Calculations on an O atom (bonded to 1 In, 1 Ga and 1 Zn; 3.29 Å from the defect) at an O vacancy holding one H (charge -1; as H on metal; the missing O was bonded to 2 In and 2 Zn; nearest metals Zn at 1.9 Å, In at 2.0 Å, In at 2.5 Å, Zn at 2.8 Å and In at 3.5 Å) in amorphous InGaZnO4 quenched at 270 K/ps with r2SCAN (remark: such values missed their lab check; a learned potential made the glass; metals trap two of the electrons, and in HSE06 such forms are almost never as stable as charge +1; includes a lasting rearrangement of the glass) yield a ¹⁷O C_Q of 5.18 MHz and a quadrupole asymmetry parameter η of 0.70.